Computed values

Crystal & Symmetry & System & Theory & Exothermicity of the O$_2$ uptake reaction [eV per molecule] & O$_2$ uptake by weight in the first reaction step [%] \\
\hline
Ti3P-type Nb3Si & P42/n & species: O2 & DFT-r2SCAN & 8.87 & 7.0 \\
Ir7 Ru3 & C2/m, No. 12 & species: O2 & DFT-r2SCAN & 3.51 & 3.1 \\
SrMg8Ga4 & I4/mmm & species: O2 & DFT-r2SCAN & 11.89 & 2.9 \\
LiRu3Al4 & Im-3m & species: O2 & DFT-r2SCAN & 11.70 & 1.5 \\
Ca1 La12 Ni6 & Im$\bar{3}$, No. 204 & species: O2 & DFT-r2SCAN & 12.87 & 0.8 \\
B3 Pd7 & P6$_3$mc, No. 186 & species: O2 & DFT-r2SCAN & 7.99 & 2.1 \\
N1 Zr2 & P4$_2$/mnm, No. 136 & species: O2 & DFT-r2SCAN & 11.15 & 8.1 \\
Sc5Ge4 & Cmce & species: O2 & DFT-r2SCAN & 11.41 & 1.6 \\
ZrSi2-type hafnium digermanide & - & species: O2 & DFT-r2SCAN & 10.04 & 9.9 \\
Pt1 Ta1 & P4/mmm, No. 123 & species: O2 & DFT-r2SCAN & 8.40 & 5.3 \\
PuNi3-type YIr$_3$ & - & species: O2 & DFT-r2SCAN & 9.42 & 3.6 \\
Au4 Pd4 Sc1 & I4/mmm, No. 139 & species: O2 & DFT-r2SCAN & 8.69 & 0.8 \\